First-principles data

Crystal & Symmetry & System & Theory & Remark & Result \\
\hline
BaCaVO(PO4)2 & P21/c & - & r2SCAN+U & - & rigidity modulus 40 GPa; elastic modulus 103 GPa \\
LiNi$_2$Rh & Cmmm & - & r2SCAN meta-GGA & - & formation energy per atom -0.04 eV/atom \\
D019 WCo3 & P63/mmc & - & r2SCAN meta-GGA & - & bulk modulus B 254 GPa \\
Eu$_2$MgH$_6$ & P$\bar{3}$m1 & - & HSE06 hybrid DFT & - & net magnetization 1.56 Bohr magnetons per atom \\
V$_5$B$_6$ & Cmmm & (131)-oriented surface & r2SCAN meta-GGA & - & electron work function 4.67 eV \\
HfMnSb$_2$ & P$\bar{3}$m1 & (01$\bar{1}$2)-oriented surface & r2SCAN meta-GGA & - & surface energy σ 0.81 J/m² \\
Ba$_4$InSbO$_8$ & Cmmm & - & derived from G₀W₀@HSE06 & - & band gap increase from HSE06 to G0W0 0.84 eV \\
LiAgO & I4/mmm & (001)-oriented surface & r2SCAN meta-GGA & - & surface energy σ 0.54 J/m² \\
CdSnSbP & I212121 & (010) surface & r2SCAN+rVV10 & - & surface energy σ 0.65 J/m² \\
ordered AlSb$_{0.875}$P$_{0.125}$ & F$\bar{4}$3m & - & derived from DFT (r2SCAN) & - & r2SCAN mean-field band gap underlying one-shot GW 1.01 eV \\
Sr$_2$GaGeN & P2$_1$/m & - & r2SCAN meta-GGA & - & rigidity modulus 37 GPa; elastic modulus 89 GPa \\
ordered CdTe$_{0.875}$S$_{0.125}$ & F$\bar{4}$3m & - & r2SCAN+rVV10 & - & net magnetization 0.00 Bohr magnetons per atom \\
NbMnSi & P$\bar{6}$2m & - & r2SCAN meta-GGA & - & maximum atomic magnetic moment μ$_{max}$ 2.82 Bohr magnetons; magnetic polarization J 0.00 T; magnitude of the spin polarisation P at the Fermi energy 0.00 %; E(lowest non-FM order) − E(FM) -80 meV per magnetic atom \\
Hg$_{2}$Ge$_{2}$As$_{3}$P & C2 & (100) surface plane & r2SCAN meta-GGA & - & surface energy σ 0.55 J/m² \\
Ti$_3$AlN & Pm$\bar{3}$m & - & PBEsol+DMFT at 600 K with a fixed double counting, paramagnetic & - & DMFT gap in the paramagnetic phase 0.0 eV; effective mass enhancement from dynamical mean-field theory 1.24; electronic specific heat coefficient γ per formula unit from dynamical mean-field theory 11.9 mJ/(mol K²); largest DMFT instantaneous local moment m$_{inst}$ along the spin quantisation axis 1.61 Bohr magnetons; largest screened local moment along one axis from paramagnetic DMFT 0.20 Bohr magnetons \\
SrIr$_4$B$_4$ & P4$_2$/n & - & DFT (PBEsol) & - & net magnetization 0.00 Bohr magnetons per atom \\
Mn3Si & Fm-3m & - & PBEsol+DMFT at 600 K with a fixed double counting & - & magnetic-ion contribution to the states at the poorer edge of the DMFT gap (0 if there is no gap or a wide band sets it) 0.00 %; mean persistent Mn moment (DMFT) 1.19 Bohr magnetons \\
VAu$_2$ & Immm & - & r2SCAN meta-GGA & - & rigidity modulus 43 GPa; elastic modulus 117 GPa \\
TiS & P-6m2 & - & r2SCAN meta-GGA & - & tensile strain at maximum stress 36 %; c-axis ideal tensile strength σ$_{ideal}$ 54.0 GPa \\
Ti8C3N4 & C2/m & - & r2SCAN meta-GGA & - & mean atomic volume 10.4 Å³/atom \\
NdNiC & P4$_2$/mmc & - & PBEsol+DMFT at 600 K with a fixed double counting, paramagnetic & 4f levels left out; 4f moments left out & DMFT gap in the paramagnetic phase 0.0 eV; effective mass enhancement from dynamical mean-field theory 1.18; electronic specific heat coefficient γ per formula unit from dynamical mean-field theory 2.7 mJ/(mol K²); largest DMFT instantaneous local moment m$_{inst}$ along the spin quantisation axis 1.07 Bohr magnetons; largest screened local moment along one axis from paramagnetic DMFT 0.06 Bohr magnetons \\
Zr$_3$NbC$_4$ & R$\bar{3}$m & - & r2SCAN meta-GGA & - & mean atomic volume 12.6 Å³/atom \\
TeSeO$_4$ & Ima2 & - & r2SCAN meta-GGA & - & bulk modulus B 35 GPa \\
Si$_3$As$_4$ & I$\bar{4}$2m & - & r2SCAN meta-GGA & - & mean atomic volume 21.8 Å³/atom \\